## IrRh3P4S4 [R3]
DFT-PBEsol results
remark: doubtful
electron effective mass m*: 1.21 m_e

## Be2 Mg1 S1 Se3 Zn1 [Cm, No. 8]
DFT-PBEsol results
electron effective mass m*: 0.29 m_e

## As2 Ca1 Si1 [I-42d, No. 122]
mBEEF results
electron effective mass m*: 0.49 m_e

## CsMg2Zn2As3 [Pmmm]
PBEsol+D3(BJ) results
electron effective mass m*: 0.29 m_e